{"formula": "TiN(111), with a full layer of F in the places of the next N", "case": "surface Ti atom (bonded to 3 N and 3 F; 1.3 Å below the surface's top heavy atom; one of 12 alike)", "xc": "RPBE ΔSCF on r2SCAN+rVV10 geometries", "remark": "its lab check passed, but had no case like this; an idealized termination; its calibration, in a metal, may not carry over", "binding energy E_b of the titanium 2p3/2 level with respect to the Fermi energy after calibration to one experimental line [eV]": 454.57}
{"formula": "indium phosphide (InP)", "sg": "F-43m, no. 216", "case": "mode I cleavage on (110), cut between atomic planes 2.09 Å apart, with In and P outermost on both sides", "xc": "HSE06 on r2SCAN geometries", "remark": "not checked against measurements", "work of cleavage into two relaxed (1×1) surfaces [J/m²]": 1.363}
{"formula": "GaN:Te (P6₃mc) with [Te] = 9.2×10²⁰ cm⁻³ (2.08% of N sites)", "case": "periodic array of neutral dopants, at the undoped r2SCAN lattice, no spin-orbit coupling", "xc": "r2SCAN meta-GGA", "remark": "not checked against measurements", "E_F − E_C (undoped host with the same number of electrons in jellium) [eV]": 1.177}
{"formula": "hydroxylated monoclinic ZrO2(-111), with 4.5 bridging OH per nm²", "case": "reaction O-H* + MoO2Br2 → O-MoO2Br* + HBr, 1.33 nm² cell", "xc": "rev-vdW-DF2//r2SCAN+rVV10", "remark": "r2SCAN+rVV10 missed its lab check on barriers", "apparent activation energy relative to the separated reactants [eV]": -1.70}
{"formula": "trivalent silicon defect bonded to three oxygen atoms near the SiO2/Si(001) interface in model 2", "case": "2.6 Å into the amorphous SiO2 from interface 1, total charge 0, reaction: Si-H + NH3 → Si-NH2 + H2", "xc": "HSE06 hybrid DFT", "remark": "one path at one site in one model; an end point may not be fully relaxed; more than one step, with one saddle converged; not checked against measurements", "forward reaction barrier [eV]": 2.18, "activation energy of the reverse reaction [eV]": 2.31}
{"formula": "chd adsorbed on Ru(0001) precovered with 2.9 tmm per nm²", "case": "1.02 nm² cell, chd: 1,3-cyclohexadiene, tmm: trimethylenemethane", "xc": "r2SCAN+rVV10//rev-vdW-DF2", "remark": "the same calculation in rev-vdW-DF2 missed its lab check on clean surfaces; it binds differently on the clean surface", "ΔE_ads relative to the clean surface (positive = weaker adsorption) [eV]": 2.43}
{"formula": "C14 Os2Zr", "case": "r2SCAN structure", "xc": "LAK + Boltzmann transport with a constant mean free path", "remark": "the same calculation in r2SCAN missed its lab check", "weak-field ordinary Hall coefficient at 295 K with the magnetic field along the a axis [×10⁻¹⁰ m³/C]": 0.055, "ordinary Hall coefficient R_0 in the low-field limit (T = 295 K, H ∥ c, negative for electrons) [×10⁻¹⁰ m³/C]": -3.44, "295 K ordinary Hall coeff. (low field, avg. over directions, − for electrons, + for holes) [×10⁻¹⁰ m³/C]": -1.11}
{"formula": "gaseous GaH2F", "xc": "rev-vdW-DF2//r2SCAN+rVV10", "remark": "only r2SCAN+rVV10 has a lab check's verdict", "ΔE for 2 monomers → dimer, per dimer [eV]": -1.53}
{"formula": "(001) face of bare monoclinic HfO2", "case": "ordered monolayer of the amine C6H7N (R-NH2 → RNH2*, R = phenyl), 3.79 molecules per nm², 2 per cell", "xc": "rev-vdW-DF2", "mean molecule–substrate bond count [per molecule]": 1, "mean molecule–substrate nitrogen–hafnium bond distance [Å]": 2.38}
{"formula": "gaseous SiBr(OMe)2", "case": "name: bromodimethoxosilicon", "xc": "ωB97M-V without VV10//ωB97X-D3(BJ)", "remark": "not checked against measurements", "orientationally averaged static electronic polarizability [Å3]": 12.5}
{"formula": "amorphous In-Ga-Zn oxide (In:Ga:Zn = 5:1:6)", "case": "O atom (bonded to 2 In and 2 Zn at 1.89 to 2.57 Å), defect-free, quenched sample 4", "xc": "HSE06 on r2SCAN geometries", "remark": "such values missed their lab check; a learned potential made the glass", "nuclear quadrupole coupling constant C_Q of ¹⁷O [MHz]": -2.45}
{"formula": "the gas-phase reaction RuO4 + Si(OH)2(OSiH3)2 → RuO3(OSi(OH)(OSiH3)2)(OH)", "case": "second reactant: a molecular model of a geminal silanol; surface modeled: silica", "xc": "transition-state theory with Eckart tunneling on r2SCAN-D4//ωB97X-D3(BJ)", "remark": "not checked against measurements", "log10 of the high-pressure-limit rate constant (cm³ molecule⁻¹ s⁻¹) at 100 °C": -28.5, "log10 of the high-pressure-limit rate constant (cm³ molecule⁻¹ s⁻¹) at 200 °C": -25.7, "log10 of the high-pressure-limit rate constant (cm³ molecule⁻¹ s⁻¹) at 300 °C": -23.8, "log10 of the high-pressure-limit rate constant (cm³ molecule⁻¹ s⁻¹) at 400 °C": -22.5}
{"formula": "SiGe (F-43m) with Sb replacing 3.7% of the Si atoms (8.7×10²⁰ cm⁻³)", "case": "ordered alloy, periodic array of neutral dopants, at the undoped r2SCAN lattice, no spin-orbit coupling", "xc": "r2SCAN meta-GGA", "remark": "not checked against measurements", "E_F − E_C (undoped host with the same number of electrons in jellium) [eV]": 0.260}
{"formula": "gas-phase dissociative ionization e⁻ + Hf(CF3)(OMe)3 → Hf(OMe)3 + CF3⁺ + 2 e⁻", "xc": "PBE0-D3(BJ)//ωB97X-D3(BJ)", "remark": "not checked against measurements", "E_th (thermochemical, 0 K) [eV]": 12.42}
{"formula": "monoclinic P21/c phase of ZrO2 with 6.25 cat.% Sn and an uncompensated O-vacancy site fraction of 1.56%", "case": "stress-free, one quasi-random Zr30Sn2O63 cell", "xc": "DFT (PBEsol)", "remark": "not checked against measurements", "orientationally averaged static dielectric constant, clamped cell": 21.4, "⟨ε_∞⟩": 5.43, "ε_min^S (static, smallest principal value)": 17.5, "ε_2^S (static, ε_1^S ≤ ε_2^S ≤ ε_3^S, principal values)": 22.2, "largest principal static ε_r at constant strain": 24.4}
{"formula": "AlH2(CH3CH(CH3)O) adsorption on Al-terminated Al3Ti(110)", "xc": "RPBE//rev-vdW-DF2", "remark": "the same calculation in rev-vdW-DF2 missed its lab check", "E_ads (negative if bound) [eV]": -1.58, "formation energy ΔE_f with respect to solid aluminum and gaseous CH4, H2O and H2 [eV]": 1.17}